Computed values

RPBE ΔSCF on r²SCAN+rVV10 geometries predicts that a surface Rh atom (bonded to 9 Rh, and to Cl and Si of the adsorbate; 0.1 Å above the adsorbate-free surface's top heavy atom) beside reacted SiHCl3 (split into Cl2Si (on Rh), H (on Rh) and Cl (on Rh)) on bare Rh(111) (coverage 1.01 per nm²) (remark: its lab check passed, but had no case like this; other products may be lower) has a Rh 3d5/2 binding energy (referenced to the Fermi level, calibrated to one measured line) of 306.94 eV and a Rh 3d5/2 chemical shift referenced to the substrate's own Rh 3d5/2 line of -0.28 eV.